Simulation summary

According to r2SCAN, an O atom (bonded to 1 In and 2 Ga; 3.98 Å from the defect) at interstitial H (charge -1; as a hydroxyl; nearest metals Ga at 2.5 Å, Ga at 2.6 Å, Zn at 2.6 Å, In at 2.7 Å and Ga at 2.8 Å) in amorphous InGaZnO4 (cooled at 270 K/ps) (remark: not checked against measurements; a learned potential made the glass; it may ionize in a larger cell; metals trap two of the electrons, and in HSE06 such forms are almost never as stable as charge +1; includes a lasting rearrangement of the glass; without the cell's charged background, about 0.2 eV higher per unit of positive charge; with the core hole its sign may differ) has an initial-state O 1s binding-energy shift (relative to its element's mean in the defect-free film) of -0.10 eV and an initial-state O 1s binding-energy shift (relative to the same atom without the defect) of -0.08 eV. At the r2SCAN level, N_O in amorphous In-Ga-Zn-O (In:Ga:Zn = 5:1:6) (remark: a learned potential made the glass; not checked against measurements, and a related check on crystals missed) shows a standard deviation over sites of the transition level (+1/-1) of 0.28 eV and a standard deviation over sites of the transition level above valence band (+1/-1) of 0.28 eV. According to CCSD(T)//ωB97X-D3(BJ), the gas-phase ion-pair formation e⁻ + ZnMeI → ZnI⁻ + CH3⁺ + e⁻ (remark: not checked against measurements) has a thermochemical threshold energy at 0 K of 10.63 eV. According to rev-vdW-DF2, an ordered monolayer of the aminosilane C14H16F17NSi (O-H* + R-SiMe2(NMe2) → O-SiMe2R* + HNMe2, R = 1H,1H,2H,2H-perfluorodecyl) on β-Si₃N₄(0001) terminated with 6.0 OH nm⁻² and 6.0 NH nm⁻² (2 molecules/nm², 1 per cell) (remark: this kind of calculation missed its lab check; such changes were mostly too negative) has a change in work function on coating (the step in the vacuum level, with no band bending) of -0.13 eV. According to HSE06 ΔSCF on r²SCAN+rVV10 geometries, a C atom (in C2H5Zn; bonded to 2 H, C and Zn) of reacted ZnEt2 (split into C2H5Zn (on O) and C2H5 (on Al)) on bare α-Al2O3(0001) (coverage 0.73 per nm²) (remark: not checked against measurements; other products may be lower) has a core-level C 1s binding-energy shift (relative to C bonded to 2 H, C and Zn in gaseous ZnEt2) of -0.67 eV. According to r²SCAN+rVV10, a ferroelectric o-phase (Pca21) Hf₀.₅Zr₀.₅O₂ (001) layer between two grounded Mo (110) contacts (8 cation planes thick, ordered alloy, bcc Mo strained to fit the film, abrupt single-domain model, polarization counted from cubic fluorite, with 1/2 O removed and 1/2 N added for each outermost cation at its top interface, polarized away from the top interface, planes counted from the interface that the polarization points away from) (remark: not checked against measurements) has a density of states at the Fermi level in cation plane 1 of 0.079 per eV per cation, a density of states at the Fermi level in cation plane 2 of 0.0059 per eV per cation, a density of states at the Fermi level in cation plane 3 of 0.00040 per eV per cation, a density of states at the Fermi level in cation plane 4 of 3e-05 per eV per cation, a density of states at the Fermi level in cation plane 5 of 4.6e-05 per eV per cation and a density of states at the Fermi level in cation plane 6 of 0.00066 per eV per cation. At the harmonic transition-state theory on rev-vdW-DF2 level, the decomposition of SiH₂CH₃* into CH₃* + SiH₂* on the Si-terminated (021) facet of TiSi₂ in the C49 structure (cell axes a < c < b) (remark: this method missed its lab check on barriers) shows a log10 of the forward rate constant in s⁻¹ (200 °C) of -1.5, a log10 of the forward rate constant in s⁻¹ (300 °C) of 0.9, a log10 of the forward rate constant in s⁻¹ (400 °C) of 2.7 and a log10 of the backward rate constant in s⁻¹ (300 °C, per site at unit coverages) of 1.1. According to RPBE, CrB-type ZrSi (remark: not checked against measurements) has a Fermi surface area summed over both spins of 12.8 Å⁻², a mean Fermi velocity of 5.96 ×10⁵ m/s and a density of states at the Fermi level of 0.259 states/(eV atom). According to rev-vdW-DF2, atomic aluminum adsorbed as a layer on Ru(101̄5) (slab cell with a surface area of 1.35 nm²) (remark: not checked against measurements; lies above a mixture of thinner and denser layers in rev-vdW-DF2) has a mean formation energy per adsorbate (8.9 per nm², against Al(s)) of -1.62 eV. According to scalar-relativistic LDA, an isolated neutral He–Cu atom pair (lowest-energy state found, zero impact parameter, as a function of c.m. collision energy) (remark: not checked against measurements) has a distance of closest approach (at 1000 eV) of 0.223 Å and a distance of closest approach (at 3000 eV) of 0.1238 Å. At the LDA on r²SCAN+rVV10 geometries level, an M-phase (P21/c) Hf₀.₅Zr₀.₅O₂ (111) film with 2 layers of metal ions and vacuum on both sides (4 H₂O adsorbed on each side of the slab per 49 Å² cell, alternating Hf and Zr cation planes) (remark: not checked against measurements; sensitive to the arrangement of H) shows a magnitude of the difference between its faces' vacuum levels of 0.16 eV. According to dielectric-dependent range-separated hybrid r²SCAN, monolayer puckered GeS (free-standing) containing S_Ge (remark: the same atoms are lower as another defect; a charge is only barely stable; such values missed their lab check) has a transition level above valence band (+1/0) of 0.54 eV, a transition level below conduction band (+1/0) of 2.92 eV and a transition level relative to the vacuum level (+1/0) of -5.60 eV.